Within r2SCAN, beta-LiSn (space group I4₁/amd, no. 141) (r2SCAN-relaxed structure) is found to have a Fermi velocity averaged over the Fermi surface of 9.51 ×10⁵ m/s. Within r2SCAN+rVV10, NH₂ on hydroxylated rutile SnO₂ (110) with 4.7 on-top OH and 4.7 bridging OH groups per nm² (0.78 intact molecules per nm²) (remark: at best metastable, as a reacted form is lower in r2SCAN+rVV10) is found to have a net Bader charge of the adsorbate of 0.01 e, a vacuum level shift ΔE_vac due to adsorption of -0.18 eV and an absolute value of the Hirshfeld magnetic moment on the adsorbate of 0.93 μB. Within r2SCAN, an In atom (bonded to 6 O; 3.68 Å from the defect) at an O vacancy holding two H (charge +2; as one H on metal and a hydroxyl; the missing O was bonded to 2 Ga and 1 Zn; nearest metals Ga at 2.0 Å, Zn at 2.1 Å, Ga at 2.5 Å, Ga at 3.1 Å and In at 3.4 Å) in InGaZnO₄ (amorphous) (remark: such values missed their lab check, which had only other elements; a learned potential made the glass) is found to have a ¹¹⁵In NQCC (C_Q) of 209 MHz and a ηQ of 0.67. Within transition-state theory on optB88-vdW//r2SCAN+rVV10, (cyclopentadienyl)tris(dimethylamido)hafnium adsorbed on a full inhibitor layer of bis(dimethylamino)dimethylsilane (bound by SiMe2(NMe2)2 → SiC4H12N* + C2H6N*; 1.3 per nm²), less one molecule per cell, on bare (110) face of tungsten (A = 1.48 nm² per cell) (remark: not checked against measurements; with estimated vibrations) is found to have an Arrhenius activation energy Ea,des for desorption of the intact molecule, T = 250 °C of 1.87 eV, a log10 k_des (k_des in s⁻¹) for desorption of the intact molecule at 150 °C of 1.8, a log10 k_des (k_des in s⁻¹) for desorption of the intact molecule at 250 °C of 6.0 and a log10 k_des (k_des in s⁻¹) for desorption of the intact molecule at 350 °C of 8.9. the isolated neutral Mn–W diatomic system (lowest state found, referenced to the free atoms) was studied in scalar-relativistic ωB97M-V (remark: not checked against measurements; lacks spin-orbit coupling, which matters here), where its interaction energy at a separation of 1.6 Å equals 3.705 eV, its interaction energy at a separation of 1.8 Å equals 0.871 eV and its interaction energy at a separation of 2 Å equals -0.243 eV. Within rev-vdW-DF2//r2SCAN+rVV10, HCOOH adsorbed on bare (110) face of molybdenum (A = 1.12 nm² per cell) (remark: this method missed its lab check on desorption) is found to have an energy change on adsorption of the intact molecule (negative if bound) of -1.69 eV. An O atom (of a hydroxyl; neighbours Ga at 1.99 Å (which has 5 O), Ga at 2.00 Å (4 O), In at 2.44 Å (6 O); H at 0.970 Å; 0.97 Å from the defect) at interstitial H (charge +1; as a hydroxyl; nearest metals Ga at 2.5 Å, Ga at 2.6 Å, In at 2.9 Å, In at 3.3 Å and Zn at 3.5 Å) in amorphous 1:3:2 indium-gallium-zinc oxide (convolved with a 1 eV broadening function, energies calibrated on the observed peak of ZnO) was studied in r2SCAN with half a core hole (remark: such values missed their lab check; a learned potential made the glass), where its oxygen K-edge photoabsorption onset (defined by σ reaching 0.25 Mb) equals 534.23 eV, its center of gravity of the O K-edge absorption from 528 to 548 eV equals 540.12 eV, its 1st peak energy in O K-XANES (of 2 peaks) equals 537.1 eV and its O K-edge absorption peak energy (2nd of 2 peaks) equals 545.9 eV. orthorhombic antipolar ZrO₂ (space group No. 61, Pbca) containing silicon on 3.12% of its cation sites (unstressed, disorder represented by a single Zr₃₁SiO₆₄ quasirandom cell) was studied in HSE06 on r2SCAN+rVV10 geometries (remark: not checked against measurements), where its shift of the highest occupied level from its position in the polar Pca2_1 phase, using anion alignment equals 0.06 eV and its CBO with respect to the polar Pca21 phase, aligned at the anions equals -0.27 eV. Within HSE06, ScNiSn (space group P-62m, no. 189) (r2SCAN-relaxed structure) is found to have an a-axis ρ₀λ figure of merit in the constant-mean-free-path approximation of 183 ×10⁻¹⁶ Ω m², a (ρ₀λ)_c, constant mean free path of 10.1 ×10⁻¹⁶ Ω m² and a ρλ product (constant mean free path, from the direction-averaged conductivity) of 27.2 ×10⁻¹⁶ Ω m². the gas-phase dissociative electron attachment e⁻ + YMeCl2 → YMeCl + Cl⁻ was studied in B2GP-PLYP-D3(BJ)//ωB97X-D3(BJ) (remark: not checked against measurements), where its thermochemical onset at 0 K equals 1.78 eV. Within LC-ωPBE-D3(BJ)/SMD//B3LYP-D4, splitting of SiF₃–CH₃ (a cluster mimicking low-k organosilica) at the Si–C bond by HF under aqueous conditions (1 further explicit water, etchant at 1 mol/L, associative path) (remark: this method missed its lab check) is found to have a ΔG‡(25 °C, largest rise from reactants or any earlier minimum) of 145.8 kJ/mol and a per-bond log10 TST rate (rate in s⁻¹) for 1 M etchant at T = 25 °C of -12.8. the Ti(CH₃)Cl₃/Al(C₂H₅)₃ thermal ALD process for TiAl on Al-terminated γ-TiAl(110) (doses: 10 Pa for 2 s then 100 Pa for 10 s, with 5 s purges) was studied in a mean-field microkinetic model on r2SCAN+rVV10//rev-vdW-DF2 (worse than guessing on published processes) (remark: this model missed its lab check; growth from the precursor alone may be false; the model has no sink for the precursor's carbon, so any that stays limits growth; saturation is unsure, as dense layers rebuild the surface; the slab's lower magnetic state isn't used; no growth of TiAl, with solid TiC favoured; that may be false, as this functional puts deposition too far uphill; the precursor alone deposits more if its residues can form a compound; not yet steady; the outcome rests on a by-product's vapour pressure, which is very unsure), where its net Al deposition per ALD cycle at 200 °C equals 0.012 atoms/nm² and its net Ti deposition per ALD cycle at 200 °C equals 0.048 atoms/nm². The hydrogen-oxygen pair (Hᵢ–Oᵢ) in 4H-carborundum (4H polytype, charge +1, Cs symmetry, local vibrational mode: the 6th highest of 7, in a phonon gap) was studied in r2SCAN, where its fraction of the mode's kinetic energy on a nearby Si atom (smaller contribution of 2 such atoms) equals 0.02 and its angle between the c axis and the displacement of the defect O atom equals 41 deg. Within RPBE on rescaled r2SCAN geometries, a freestanding 1.12 nm thick membrane with (112) surface orientation, made of tantalum monoarsenide (space group I4₁md, no. 109) (asymmetric slab of 10 atomic layers, Ta-terminated top surface, T = 300 K, transport along [1-10]) (remark: not checked against measurements; functionals differ widely on its moments) is found to have a ballistic Landauer conductance per unit width at μ − EF = -0.2 eV of 1.38 G₀/nm, a ballistic Landauer conductance per unit width at μ − EF = -0.1 eV of 1.78 G₀/nm, a ballistic Landauer conductance per unit width at μ − EF = +0.1 eV of 2.38 G₀/nm and a ballistic Landauer conductance per unit width at μ − EF = +0.2 eV of 3.02 G₀/nm. the gas-phase dissociation AlMe3(C2H4)⁻ → AlMe2(C2H4) + CH3⁻ was studied in ωB97M-V//ωB97X-D3(BJ) (remark: not checked against measurements), where its dissociation energy (T = 0 K) equals 3.24 eV. Within r2SCAN, diffusion of the Si_Ti-V_Ti complex in anatase (titanium(IV) oxide) (path: the lowest for long-range travel along one line, charge -4) (remark: a rival form or path lies close; not checked against measurements) is found to have a lowest principal value of the migration dipole tensor, P_saddle − ⟨P_ground⟩ with the ground state averaged over its orientations (positive when it dilates the lattice) of -5.4 eV, a middle principal value of the elastic dipole difference between the transition state and the orientational average of the ground state, positive for expansion of -4.9 eV and a maximum eigenvalue of the elastic dipole difference P_saddle − ⟨Pgs⟩, with ⟨ ⟩ the average over orientations (positive = expansive) of 10.6 eV.